Formula, Symmetry, System, Theory, Ionization potential (IP) [eV]
ordered In0.8Ga0.2As, "I-4m2, no. 119", "(1 0 0) slab, 8.5 Å thick layer", BEEF-vdW, 5.10